When Mn on In's site at the P core of the 30° Shockley partial in InP [F-43m] (Burgers vector 1/6⟨112⟩, line along ⟨110⟩, glide plane (111), core structure: glide set, with its core atoms paired along the line, one defect per 16.7 Å of line) is calculated with r²SCAN (remark: not checked against measurements), the Fermi level above the bulk VBM at which the defect in the bulk changes between charge states 0 and -1 is 0.17 eV.
We ran DD-PBE0 on r2SCAN geometries on an extra Ru atom in amorphous WO3 (mean over cells' lowest sites) (remark: not checked against measurements; a learned potential made the glass) and found that its ε(4+/3+) − Ev is 2.32 eV.
When B substituting for Si at the coincidence interface of tetragonal MoSi2(110) with TiN(001) (optimal segregation site, A = 1.06 nm² per solute, coincidence lattice of 6:12 surface meshes, azimuthal rotation 1.7°, TiN strained by 2.7% and -3.8%) is calculated with r²SCAN (remark: an idealized interface, with no sites tried inside the TiN), the distance between the boron solute and its closest titanium neighbor is 2.27 Å, the distance between the boron solute and its closest molybdenum neighbor is 2.30 Å, the distance between the boron solute and its closest silicon neighbor is 2.34 Å, the q_Bader of the B solute is -0.88 e and the V_Vor(B solute) is 11.7 Å³.
We ran r²SCAN on a regular Al-O bond near the interface of Al2O3 on In-terminated InAs(001) (2.4 Å into the amorphous Al2O3 from interface 1, the upper cation-terminated (001) face of InAs against Al2O3, total charge 0, reaction: among the atoms of Al-O + H2, a step that breaks O-Al, O-Al, Al-O, Al-O, Al-O, Al-O and H-H and forms In-H, Al-O, Al-O, O-Al and O-H) (remark: one path at one site in one model; a more direct path may be much lower; HSE06 and r2SCAN have different tops; only H's modes are counted, with one too many at the saddle; not checked against measurements) and found that its ΔE_ZPE‡ (forward, H) is 0.007 eV, its zero-point vibrational energy (ZPVE) correction to the forward barrier height, deuterium case is 0.005 eV, its ZPE correction to the reverse activation energy (H) is -0.083 eV, its zero-point correction to the reverse barrier with deuterium is -0.059 eV, its reaction-energy shift from zero-point motion for ¹H is 0.090 eV and its ΔZPE of reaction for D is 0.064 eV.
We ran PBEsol on HSE06 geometries on N incorporated on the O sublattice complexed with Si incorporated on the La sublattice in hexagonal La2O3 [P-3m1] (charge -1, spin 1/2, on the O site with 4 La at a mean 2.39 Å, about C1 symmetry, nucleus: N with 1 Si at 1.70 Å and 3 La at 2.50 to 2.58 Å, part of the defect, 4.24 Å from the atom with the most spin) (remark: this charge is never the stable one; the cell is far too small for this state) and found that its a_iso(¹⁴N) is 0.49 MHz, its ¹⁴N dipolar HFCC A_dip (A∥ = A_iso + 2A_dip) is 0.05 MHz, its ¹⁴N quadrupole coupling constant e²qQ/h is 0.72 MHz and its atomic spin population (Voronoi partitioning) is 0.001 electrons.
When a Si antisite on the N site complexed with a Si antisite on the N site in β-Si3N4 (charge +1, spin 1/2, on the N site with 3 Si at a mean 1.73 Å and the N site with 3 Si at a mean 1.73 Å, about C3 symmetry, nucleus: Si with 4 Si at 2.20 to 2.43 Å, part of the defect, 2.43 Å from the atom with the most spin) is calculated with DD-PBE0 on HSE06 geometries (remark: this charge is never the stable one; the isotropic part lacks core polarization), the ²⁹Si isotropic hyperfine coupling constant is -55.5 MHz and the axial component b of the ²⁹Si hyperfine tensor (A∥ = a + 2b) is -42.9 MHz.
We ran DD-RSH-CAM on Ba incorporated on the B sublattice in zinc-blende BP (remark: a further charge may be stable; this method missed its lab check) and found that its lower limit of the stable charge states is -1 e.
We ran DD-r2SCAN on an Y-site vacancy in bixbyite Y2O3 (Y site with O coordination number 6 and average bond distance 2.28 Å, supercell moment 1 μB for charge 0, 0 μB for charge -1) (remark: one charge is never the lowest (negative U); the host also self-traps holes; such values missed their lab check) and found that its photoluminescence linewidth at 0 K for recombination of a valence-band hole with the defect in charge state -1 is 0.59 eV.
When an O atom (bonded to 4 Ga; to 3 Ga without the defect; 2.53 Å from the defect) at an O vacancy with one H 2.4 Å away (charge -1; as H on metal; the missing O was bonded to 3 Ga; the metals nearest to the vacant site are Ga at 1.5 Å, Ga at 1.7 Å, Ga at 2.1 Å, Ga at 3.1 Å and Zn at 3.4 Å) in amorphous oxide of Ga and Zn in the atomic ratio 5:1 is calculated with HSE06 on r2SCAN geometries (remark: such values missed their lab check; a learned potential made the glass; metals trap two of the electrons), the nuclear quadrupole coupling constant C_Q of ¹⁷O is 1.70 MHz.
When Ce incorporated on the Al sublattice in InAl7N8 [Cm] (atomically ordered alloy, substitution at the 2a Wyckoff site, 4 neighbouring N atoms, average site–N distance 1.91 Å) is calculated with r2SCAN with HSE06 band edges (remark: less sure for a partly filled d or f shell; the host's gap may be too narrow; not checked against measurements), the ε(+/0) − Ev is 2.60 eV and the Ec − ε(+/0) is 1.93 eV.
When an O vacancy (charge +2; 2.7 Å into the amorphous SiO2 from the interface; nearest its centre are Si at 2.3 Å, O at 2.4 Å and O at 2.6 Å) in a stack of single-layer MoS2 with an amorphous SiO2 overlayer is calculated with PBEsol on HSE06+D3(BJ) geometries (remark: atoms' shifts narrowly missed their lab check; one small model of the interface; atoms move off their sites; not converged with the cell's size), the initial-state O 1s XPS shift produced by the defect at a single atomic site 3.2 Å from its center is 1.56 eV, the initial-state Si 2p XPS shift produced by the defect at a single atomic site 3.4 Å from its center is 1.69 eV, the initial-state O 1s XPS shift produced by the defect at a single atomic site 3.5 Å from its center is 1.16 eV, the initial-state O 1s XPS shift produced by the defect at a single atomic site 3.7 Å from its center is 1.05 eV, the initial-state Si 2p XPS shift produced by the defect at a single atomic site 3.8 Å from its center is 1.20 eV and the initial-state Si 2p core-electron binding energy shift (ΔCEBE) induced by the defect on one atom lying 3.9 Å from its centre, the 3rd of 3 classes at that radius from highest to lowest value is 1.00 eV.
When the Y(C17H29)(C8H8) crystal (molecular solid, P21/c, 4 f.u. per primitive cell) is calculated with r2SCAN-D4//rev-vdW-DF2 (remark: the same calculation in rev-vdW-DF2 missed its lab check on differences between like compounds), the sublimation energy at 0 K without ZPE is 117.6 kJ mol⁻¹, the ΔH_sub(298 K) estimated as ΔE_static − 2RT is 112.6 kJ mol⁻¹ and the D4 dispersion contribution to the static sublimation energy is 84.9 kJ mol⁻¹.
We ran PBEsol on HSE06 geometries on interstitial Ag in alpha-Al2O3 [R-3c] (charge +2, spin 1/2, about Ci symmetry, nucleus: O with 4 Al at 1.89 to 2.13 Å and 1 Ag at 2.18 Å, 2.18 Å from the atom with the most spin, mean of 2 alike) and found that its a_iso(¹⁷O) is 3.65 MHz, its anisotropic ¹⁷O hyperfine coupling constant b (A∥ = a + 2b) is 0.09 MHz, its oxygen-17 quadrupole coupling constant (QCC) is 1.87 MHz and its atomic spin population (Voronoi partitioning) is -0.005 electrons.
We ran ωB97M-V/C-PCM//B3LYP-D4 on the Si–N bond-breaking step in the wet etching of SiCN (modeled by the Si(CH3)(NH2)2-NHSiH3 cluster) by aqueous HF with H3PO4 (extra explicit H2O: 3, etchant: 1 mol/L, preassociated, mechanism: associative, path: alternative to lowest found) (remark: this method missed its lab check; ωB97M-V's Si-N barriers are far below those from measured etch rates) and found that its Gibbs free energy of activation ΔG‡ at 25 °C for the greatest climb from the reactants or any previously reached minimum is 53.2 kJ mol⁻¹.
We ran r²SCAN on an O atom (bonded to 4 Zn; 2.97 Å from the defect) at an O vacancy holding one H (charge -1; as H on metal; the missing O was bonded to 1 In and 3 Zn; nearest metals Zn at 1.9 Å, Zn at 2.0 Å, Zn at 2.1 Å, In at 2.6 Å and Zn at 3.1 Å) in amorphous oxide of In and Zn in the atomic ratio 1:5 (remark: not checked against measurements; a learned potential made the glass; metals trap two of the electrons, and in HSE06 such forms are almost never as stable as charge +1; without the cell's charged background, about 0.2 eV higher per unit of positive charge; with the core hole its sign may differ) and found that its initial-state chemical shift of the O 1s binding energy from its mean in the defect-free film is -0.09 eV and its O 1s binding energy shift in the initial-state approximation, relative to the same atom without the defect is 0.21 eV.
When an O atom (neighbours Zn at 1.81 Å (which has 3 O), Ga at 1.86 Å (4 O), Zn at 1.99 Å (4 O); 2.44 Å from the defect) at an O vacancy (charge +2; the missing O was bonded to 1 Ga and 3 Zn; nearest metals Ga at 2.1 Å, Zn at 2.4 Å, Zn at 2.4 Å, Zn at 2.6 Å and Zn at 3.3 Å) in amorphous Ga-Zn oxide (Ga:Zn = 1:2) (1 eV broadening, energy scale calibrated to ZnO's measured peak) is calculated with r2SCAN with a full core hole (remark: such values missed their lab check; a learned potential made the glass; includes a lasting rearrangement of the glass), the O K-edge onset energy (σ = 0.25 Mb) is 531.68 eV, the centre of gravity of the oxygen K-edge X-ray absorption spectrum over 528–548 eV is 538.59 eV, the energy position of peak 1 of 3 in the O K-edge X-ray absorption near-edge structure is 535.6 eV, the position of the 2nd of 3 oxygen K-edge absorption peaks is 544.5 eV and the energy of the 3rd of 3 peaks in the O K-edge XAS spectrum is 546.9 eV.
We ran HSE06 ΔSCF on r2SCAN geometries on C incorporated on the O sublattice complexed with Ta incorporated on the Hf sublattice in HfZrO4 [Pc] (polar orthorhombic phase, Hf and Zr in alternate (001) planes, charge +3, on the O site with 2 Hf at 2.04 to 2.13 Å and 1 Zr at 2.17 Å, atom: C with 2 O at 1.49 to 1.51 Å, 1 Ta at 2.04 Å and 1 Hf at 2.29 Å, part of the defect) (remark: such values missed their lab check) and found that its ΔEB(C 1s) relative to C_O (q = -2) is 6.12 eV.
We ran transition-state theory on rev-vdW-DF2//r2SCAN+rVV10 on the reaction Ga(C2H5)3(g) → Ga(C2H5)2* + C2H5* (dissociative adsorption) at the two atoms of one dimer (bare Ge and bare Ge) on otherwise H-terminated Ge(001)-(2×1) (A = 2.56 nm² per surface cell) (remark: r2SCAN+rVV10 missed its lab check on barriers) and found that its log10 of the surface reaction rate constant in s⁻¹, starting from the adsorbed state, at 300 °C is 7.9, its log10 of the surface reaction rate constant in s⁻¹, starting from the adsorbed state, at 400 °C is 8.5 and its log10 of the surface reaction rate constant in s⁻¹, starting from the adsorbed state, at 500 °C is 9.0.
When the reaction Ni(dmap)2* → Ni(CH3N(CH3)CH2C(CH3)O)(dmap)* + H* on Ni/Si-terminated NiSi(111) precovered with 7.8 Ni per nm² (1.54 nm² cell, dmap: 1-dimethylamino-2-propoxide) is calculated with harmonic transition-state theory on r2SCAN+rVV10//rev-vdW-DF2 (remark: the same calculation in rev-vdW-DF2 missed its lab check on clean surfaces' barriers; the barrier may be too high, as the path starts above the reactants' lowest state; may be too fast, as any rise to the separated fragments isn't counted), the log10(k1/s⁻¹), forward step, T = 200 °C is 2.2, the log10(k1/s⁻¹), forward step, T = 300 °C is 4.1, the log10(k1/s⁻¹), forward step, T = 400 °C is 5.4 and the log10 of the reaction probability per incident gas molecule at 300 °C is 0.0.
We ran r2SCAN+rVV10 on a C atom (in C7H9; bonded to 2 H and 2 C) of the adsorbed product of the step Ru(EtCp)2 → Ru(EtCp)* + EtCp* on bare Ir(111) surface (surface coverage 0.98 nm⁻²) (remark: the product may have lower forms) and found that its interatomic distance between bonded C and H atoms is 1.10 Å, its minimum C–C bond length is 1.51 Å, its largest bond length d(C–C) is 1.52 Å and its z − z(top heavy atom of the adsorbate-free surface) is 3.0 Å.
When the band of the antisymmetric Mo-C stretch of C bonded to three Mo and O (mixed with the skeletal bend at C bonded to three Mo and O; one mode per cell) at the reacting site after the step W(CO)6 → W(CO)5* + CO* on bare Mo(110) (1.1 nm² cell) is calculated with PBEsol (remark: the product may have lower forms), the mean internuclear distance r of the bonds taking part in the stretch is 2.287 Å.
When an O atom (neighbours In at 2.12 Å (which has 4 O), In at 2.15 Å (5 O), Zn at 2.15 Å (4 O); 2.22 Å from the defect) at an O vacancy (charge +2; the missing O was bonded to 1 In, 1 Ga and 1 Zn; nearest metals In at 1.8 Å, Zn at 2.1 Å, Ga at 2.5 Å, Zn at 2.8 Å and Zn at 3.1 Å) in a-InGaZnO4 (low density, 5.24 g/cc) (broadening of 1 eV, energy axis shifted so the ZnO peak matches experiment) is calculated with r2SCAN with a full core hole (remark: such values missed their lab check; a learned potential made the glass; includes a lasting rearrangement of the glass), the O K-edge onset energy (σ = 0.25 Mb) is 530.71 eV, the centre of gravity of the oxygen K-edge X-ray absorption spectrum over 528–548 eV is 537.78 eV, the energy position of peak 1 of 3 in the O K-edge X-ray absorption near-edge structure is 532.0 eV, the position of the 2nd of 3 oxygen K-edge absorption peaks is 536.2 eV and the energy of the 3rd of 3 peaks in the O K-edge XAS spectrum is 540.0 eV.
When an O atom (neighbours Ga at 2.07 Å (which has 6 O), In at 2.11 Å (6 O), In at 2.14 Å (6 O), In at 2.42 Å (7 O); 3.67 Å from the defect) at an O vacancy (charge +2; the missing O was bonded to 2 In and 2 Ga; nearest metals In at 1.8 Å, Ga at 2.1 Å, In at 2.2 Å, Ga at 2.6 Å and Ga at 3.4 Å) in amorphous oxide of In and Ga in the atomic ratio 2:1 (broadening of 1 eV, energy axis shifted so the ZnO peak matches experiment) is calculated with r2SCAN with half a core hole (remark: such values missed their lab check; a learned potential made the glass; includes a lasting rearrangement of the glass), the O K-edge onset energy (σ = 0.25 Mb) is 531.67 eV, the centre of gravity of the oxygen K-edge X-ray absorption spectrum over 528–548 eV is 538.52 eV, the energy position of peak 1 of 2 in the O K-edge X-ray absorption near-edge structure is 534.0 eV and the position of the 2nd of 2 oxygen K-edge absorption peaks is 538.2 eV.
We ran r²SCAN on Re_W substitutional defect in amorphous W36Si14N50 (averaged over the different sites) (remark: not checked against measurements; a learned potential made the glass) and found that its substitutional defect formation energy (bulk Re and bulk W reservoirs) is 0.25 eV.